First-principles data

When the (11-20) facet of vanadium carbide (VC) (space group No. 187) (5.6 Å thick film) is calculated with MACE-MPA-0 (machine-learned potential), the surface energy is 3.0 J/m². When VC (Fm-3m) is measured, the mean surface energy is 1.35 J/m².

We ran PET-OMAD-S (machine-learned potential) on VIrO4 (space group No. 65) and found that its volume is 10 A^3/atom.

When Ni2GeSi (space group P21/m) is calculated with PBE, the formation enthalpy is -0.4 eV per atom.

We ran PBE on ReAl6 (space group Cmcm) and found that its density of states within about 0.4 eV of the Fermi energy is 0.251 states/eV per atom.

When a two-dimensional crystal of Al3In2GaTe2Se4 is calculated with PBEsol, the harmonic mean of the directional hole effective masses is 2.063 m0 and the ΔE_mix vs. isostructural 2D In5GaTe2Se4 and 2D Al5GaTe2Se4 is -6.570 meV per atom.

We ran BLYP on IrPt3Si4 (space group No. 6) (remark: doubtful: it includes the strain energy of another functional's geometry) and found that its formation enthalpy is -0.5 eV per atom.

When the (11-20) facet of PbSnSe2 (space group No. 166) (13.0 Å thick film) is calculated with HSE06, the calculated direct gap Eg,dir is 1.183 eV.

We ran rSCAN on Si6GeCSn4 (space group No. 6) (remark: doubtful) and found that its density of states within about 0.4 eV of the Fermi energy is 0.165 states/eV per atom.

When rock-salt ZrN (space group Fm-3m) is calculated with PBEsol, the density of states within about 0.2 eV of the Fermi energy is 0.325 states/eV per atom and the mean Fermi velocity ⟨vF⟩ is 10.39 10⁵ m/s.

We ran SevenNet-l3i5 (machine-learned potential) on Pb on the In site (site 2 of 2) in In2GaP3 (space group No. 156) (1 in every 8 substituted) and found that its substitution energy E_sub is 1.0 eV.

When the (11-20) facet of In2GaAs2Sb (space group No. 156) (8.6 Å thick film) is calculated with PET-OMAD-S (machine-learned potential), the surface energy is 0.4 J/m².

We ran RPBE on the neutral Hf vacancy in alpha-NaFeO2-type SrHfN2 (28 atoms per supercell) (remark: doubtful: the moment doesn't fit the electron count, so bands are partly filled on this k-mesh) and found that its net spin magnetisation per cell is 3.309 μB and its largest atomic spin magnetic moment is 0.357 μB.

We ran PBEsol on the (100) surface of Lu2Pd2In (space group P4/mbm) (7.5 Å film) and found that its work function φ is 3.5 eV.

We ran PBE on tungsten dinitride (WN2) (space group No. 187) and found that its VRH shear modulus G is 233.2 GPa, its Young's modulus (Voigt–Reuss–Hill average) is 573.1 GPa, its C11 is 587.0 GPa, its C12 is 180.2 GPa, its C13 is 185.6 GPa and its C33 is 970.4 GPa.

We ran PBEsol on the (11-20) facet of PdNi (space group No. 166) (6.7 Å thick film) (remark: doubtful: it includes the strain energy of another functional's geometry) and found that its surface energy is 2.0 J/m².

When a two-dimensional crystal of ordered GaTe0.5Se0.5 (space group No. 160) (thickness of 2 layers) is calculated with HSE06@PBE (remark: doubtful), the E_vac − E_VBM is 5.2 eV.

When the (11-20) facet of KO3Br (space group No. 160) (9.1 Å thick film) is calculated with PBE, the E_vac − E_VBM is 6.6 eV.

We ran PBE+D3(BJ) on a sheet of WMoSe4 (space group Pmmn) (3 layers) and found that its electron affinity χ is 3.9 eV.

When a neutral Nb-on-W antisite in NbWS4 (space group P-6m2) (24-atom cell, from the pure elements) is calculated with SevenNet-0 (machine-learned potential) (remark: doubtful: it includes the strain energy of another functional's geometry), the formation energy E_f is -0.5 eV.

We ran r2SCAN on the (010) surface of Ag4GeCS6 (space group Cm) (17.7 Å film) and found that its E_vac − E_VBM is 5.7 eV.

When ordered TaAs0.75P0.25 (space group No. 5) is calculated with r2SCAN (remark: doubtful), the calculated highest occupied to lowest unoccupied eigenvalue gap is 0.244 eV.

We ran PBE+D3(BJ) on the (10-10) facet of WZ indium arsenide (7.4 Å thick film) and found that its E_vac − E_VBM is 4.9 eV. Measurements on InAs (F-43m) find an ionisation energy of 5.3 eV (photoemission threshold).

We ran vdW-DF-cx on a two-dimensional crystal of 1T-tin diselenide (space group No. 164) (thickness of 3 layers) and found that its E_vac − E_VBM is 6.0 eV.

When the (0001) facet of α-quartz silica (space group No. 154) (7.3 Å thick film) is calculated with HSE06@PBE, the E_vac − E_VBM is 9.9 eV. In experiments on SiO2 (amorphous), the ionisation energy is 9.4 eV.

We ran LDA on Al on the Ge site in ordered Ge1.5Si1.5N4 (space group No. 146) (1 in every 6 substituted) and found that its substitution energy E_sub is -1.2 eV.

When the neutral Mg vacancy (site 4 of 4) in Mg6CdZnO8 (space group No. 10) (32-atom simulation cell, with respect to the elemental phases) is calculated with PBEsol, the formation energy E_f is 8.4 eV.

When N on the O site (site 1 of 2) in potassium peroxide (KO) (space group No. 189) (1 in every 18 substituted) is calculated with revPBE, the calculated widest band gap in the vicinity of the Fermi level is 0.866 eV and the calculated highest occupied to lowest unoccupied eigenvalue gap is 0.000 eV.

When the (001) facet of tungsten digermanide (WGe2) (space group No. 139) (16.4 Å thick film) is calculated with WC, the density of states within about 0.2 eV of the Fermi energy is 0.615 states/eV per atom.

We ran r2SCAN on the (010) facet of BeCd4Se2Te3 (space group No. 8) (4.3 Å thick film) and found that its E_vac − E_VBM is 5.9 eV.

We ran PBEsol on the (110) surface of chalcopyrite ZnSnP2 (space group I-42d) (6.0 Å film) and found that its electron affinity χ is 5.1 eV. Experimentally, ZnSnP2 (chalcopyrite, I-42d) has an electron affinity of 4.25 eV.

We ran PBEsol on the neutral C vacancy (site 2 of 2) in tantalum carbide (TaC) (space group No. 186) (32 atoms per supercell) and found that its average nearest-neighbor outward relaxation at the defect site is -0.209 Å and its greatest distance moved by any host atom is 0.227 Å.

When a neutral P-on-Ga antisite (next to 3 P and 1 Sb) in Ga2Al2PSb3 (space group R3m) (32-atom cell, from the pure elements) is calculated with PBEsol, the formation energy E_f is 1.8 eV.